Computed values

At the r²SCAN level, MgHgZnSe3 (Imm2, #44) shows a ΔEf of -0.83 eV/atom. According to GGA-PBEsol, KSrSiO3F (P-6m2, #187) has a ΔEf of -2.68 eV/atom. According to r²SCAN, RhPtNiGa (F-43m) has a ΔEf of -0.41 eV/atom. According to SCAN, Sn4S3Te (Cmmm) (remark: doubtful: it includes the strain energy of another functional's geometry) has a ΔEf of -0.31 eV/atom.